## Ta₃Ge₄Si₂ (space group C222)
LDA results
remark: doubtful: it includes the strain energy of another functional's geometry
formation energy: -0.4 eV per atom

## La2AlGaO6 (space group R-3)
PBEsol results
formation energy: -3.1 eV per atom

## RbCd₃HgAs₃ (space group Pmm2)
MACE-MPA-0 (machine-learned potential) results
formation energy: -0.2 eV per atom

## Mg4AsBr3Cl2 (space group P-62m)
PBEsol results
formation energy: -1.3 eV per atom

## Ag₄Br₃Cl (space group P4̄3m)
r2SCAN results
formation energy: -0.5 eV per atom

## Na₃AgIn₂ (space group Fd3̄m)
r2SCAN+D4 results
remark: doubtful: it includes the strain energy of another functional's geometry
formation energy: -0.2 eV per atom

## PbSi₅GeC₅ (space group Cm)
r2SCAN results
formation energy: 0.3 eV per atom

## Ca₂TiSnO₆ (space group R3)
r2SCAN+rVV10 results
formation energy: -3.0 eV per atom

## InGaS₂ (space group R3m)
PBEsol results
remark: doubtful: it includes the strain energy of another functional's geometry
formation energy: -0.6 eV per atom

## YCI (space group C2/m), two-dimensional crystal, 1 layer
LDA results
formation energy: -1.1 eV per atom

## calcium fluoride (space group Pnma)
revTPSS results
remark: doubtful: it includes the strain energy of another functional's geometry
formation energy: -3.9 eV per atom
expt.: CaF2 (Fm-3m): formation enthalpy -1215 kJ/mol (298.15 K)

## Ga2Sc3InN6 (space group Cm)
PET-OMAD-S (machine-learned potential) results
formation energy: -1.0 eV per atom

## CoNiGe₂ (space group Pmn2₁)
PET-OMat-S (machine-learned potential) results
formation energy: -0.3 eV per atom

## ZrTa3C4 (space group Pm-3m)
LDA results
remark: doubtful: it includes the strain energy of another functional's geometry
formation energy: -0.7 eV per atom

## LiSi₂N₃ (space group Cmc2₁)
PET-OMat-S (machine-learned potential) results
formation energy: -1.2 eV per atom

## K₆Au₂Si₅Ge₃ (space group Pm)
PBEsol results
formation energy: -0.2 eV per atom

## KY₂CuS₄ (space group Cmcm)
r2SCAN+D3(BJ)-ATM results
formation energy: -2.0 eV per atom

## Nb₃Ni₈ (space group C2/m)
LDA results
remark: doubtful: it includes the strain energy of another functional's geometry
formation energy: -0.3 eV per atom

## Sc₂AlGaO₆ (space group R3)
MACE-MPA-0 (machine-learned potential) results
formation energy: -3.1 eV per atom

## Mg₂Cd₂HgS₅ (space group R3m)
PBE+D3 results
remark: doubtful: it includes the strain energy of another functional's geometry
formation energy: -1.0 eV per atom

## SnSi₃ (space group P3m1)
PET-OMAD-S (machine-learned potential) results
formation energy: 0.1 eV per atom

## Sn₃Si₃Ge₁₀ (space group Imm2)
PBE results
formation energy: 0.1 eV per atom

## HfTi₃Si₂Ge₂ (space group Pm)
PET-OMat-S (machine-learned potential) results
formation energy: -0.7 eV per atom

## NaCl-type hafnium monocarbide
MACE-MPA-0 (machine-learned potential) results
formation energy: -1.0 eV per atom
expt.: formation enthalpy -54.2 kcal/mol, or -1.18 eV/atom (298 K)

## GaAl₂AsP₂ (space group Imm2)
MACE-MPA-0+D3(BJ) (machine-learned potential) results
formation energy: -0.5 eV per atom

## ZrSnN2Cl2 (space group C2/m)
PBE results
remark: doubtful: it includes the strain energy of another functional's geometry
formation energy: -1.0 eV per atom

## Sr₄Hf₄Pb₄BiAs (space group P1)
PW91 results
remark: doubtful: it includes the strain energy of another functional's geometry
formation energy: -0.4 eV per atom

## MgCdSe₂ (space group P3m1)
LDA results
remark: doubtful: it includes the strain energy of another functional's geometry
formation energy: -0.8 eV per atom

## SnGeSi (space group Imm2)
PBEsol results
formation energy: 0.1 eV per atom

## Li₇Au₂N₃ (space group R3̄m)
PET-MAD-S 1.6 (machine-learned potential) results
formation energy: -0.4 eV per atom

## sodium yttrium sulfide (space group R3̄m)
PBE results
formation energy: -1.9 eV per atom

## TaMoS2Te2 (space group Cm), sheet, 1 layer
PBE+D3(BJ) results
formation energy: -0.5 eV per atom